DFT results

1. gas-phase reaction of VCl₄ with Al(N(CH₃)₂)3 giving V(N(CH₃)₂)Cl₃ and Al(N(CH₃)₂)2Cl by ligand exchange: ωB97X-D3(BJ) V-N distance (new bond in the first product) 1.77 Å, V-N Mayer bond order (new bond in the first product) 1.28, Hirshfeld charge on the V in the first product 0.35 e, Al-Cl distance (new bond in the second product) 2.10 Å, Al-Cl Mayer bond order (new bond in the second product) 1.13, Hirshfeld charge on the Al in the second product 0.57 e